First-principles data

- monoclinic Hf<sub>2</sub>FeCuO<sub>6</sub> (Pc): r2SCAN+U calculated band gap 0.00 eV
- orthorhombic nickel germanide(210) surface (Pnma), treated as non-magnetic: r2SCAN meta-GGA surface energy γ 1.44 J/m^2